Calculated properties

According to rev-vdW-DF2, the conversion of adsorbed CH2C and adsorbed oxygen into adsorbed CHC and adsorbed OH on Mo(110) (remark: this method missed its lab check; only an estimate, as no saddle converged) has an E_act vs. separately adsorbed reactants of 1.04 eV. At the optB88-vdW//rev-vdW-DF2 level, hfac* + CH3OH* → Hhfac* + CH3O* on Rh(211) (Hhfac: hexafluoroacetylacetone (enol), hfac: hexafluoroacetylacetonate) (remark: the same calculation in rev-vdW-DF2 missed its lab check) shows an E_act vs. separately adsorbed reactants of 0.27 eV. According to r2SCAN+rVV10//rev-vdW-DF2, the surface reaction Ta(CH3CH(CH2)CH3)I4(ads) + H(ads) → TaI4(ads) + CH3CH(CH3)CH3(ads) on aluminum-terminated Al3Ta(110) (remark: the same calculation in rev-vdW-DF2 missed its lab check) has an E_act vs. separately adsorbed reactants of 0.48 eV. At the RPBE//rev-vdW-DF2 level, the reaction WOF4* + SiH3* → WOF3* + SiH3F* on W(110) shows an E_act vs. separately adsorbed reactants of 0.59 eV. At the optB88-vdW//rev-vdW-DF2 level, the conversion of adsorbed CHCHCHC and adsorbed oxygen into adsorbed CCHCHC and adsorbed OH on Ni(111) (remark: the same calculation in rev-vdW-DF2 missed its lab check) shows an E_act vs. separately adsorbed reactants of 1.41 eV. At the r2SCAN+rVV10//rev-vdW-DF2 level, cyclo[C(CHCH3)CHCH(O)CHCH]* + O* → cyclo[C(CCH3)CHCH(O)CHCH]* + OH* on Ru(10-11) (remark: the same calculation in rev-vdW-DF2 missed its lab check; a lower path, on which other bonds change too, may exist) shows an E_act vs. separately adsorbed reactants of 1.48 eV. At the RPBE//rev-vdW-DF2 level, the step AlCl2(ad) + [Ni(tmeda)Cl2](ad) → AlCl3(ad) + [Ni(tmeda)Cl](ad) at the Al/Ni-terminated (110) face of NiAl (tmeda: tetramethylethylenediamine) (remark: the saddle is only one stage's, and another may be higher; a lower minimum lies just before the saddle; DFT didn't follow the whole path) shows an E_act vs. separately adsorbed reactants of 0.30 eV. According to optB88-vdW//rev-vdW-DF2, the conversion of adsorbed CH3NCH2O and adsorbed oxygen into adsorbed CH3NCHO and adsorbed OH on Cu(111) (remark: the same calculation in rev-vdW-DF2 missed its lab check) has an E_act vs. separately adsorbed reactants of 0.78 eV. According to optB88-vdW//rev-vdW-DF2, the reaction CoH(PF3)4* + H* → Co(PF3)4* + H2* on Al/Co-terminated CoAl(110) (remark: the same calculation in rev-vdW-DF2 missed its lab check; only an estimate, as no saddle converged) has an E_act vs. separately adsorbed reactants of 0.65 eV. At the optB88-vdW//rev-vdW-DF2 level, the reaction Ti(CH3CH(CH2)CH3)F3* + H* → TiF3* + CH3CH(CH3)CH3* on Al-terminated γ-TiAl(110) (remark: the same calculation in rev-vdW-DF2 missed its lab check; a much lower path may exist) shows an E_act vs. separately adsorbed reactants of 1.23 eV. At the optB88-vdW//rev-vdW-DF2 level, the conversion of adsorbed CHCC(C)CHCHC and adsorbed oxygen into adsorbed CCHCHC(C)CC and adsorbed OH on Ir(211) (remark: the same calculation in rev-vdW-DF2 missed its lab check) shows an E_act vs. separately adsorbed reactants of 1.66 eV. According to optB88-vdW//rev-vdW-DF2, MoO(NH)Cl2* + H* → MoO(NH)Cl* + HCl* on the Mo/N-terminated β-Mo2N(001) surface (remark: the same calculation in rev-vdW-DF2 missed its lab check; the program warned about an electronic state; only an estimate, as no saddle converged) has an E_act vs. separately adsorbed reactants of 2.33 eV. According to optB88-vdW//rev-vdW-DF2, the reaction CH2CN* + O* → CHCN* + OH* on Co(0001) (remark: the same calculation in rev-vdW-DF2 missed its lab check) has an E_act vs. separately adsorbed reactants of 1.28 eV.